First-principles data

Si hopping along Si¹⁺-Si²⁺-O at a Si(111)/SiO2 interface, model A (entry 15: Si-Si 2.33 Å, Si-O-Si 133°) was studied in PET-MAD (a learned potential), where its formation energy relative to the atom in crystalline Si equals 3.01 eV and its migration barrier equals 1.16 eV.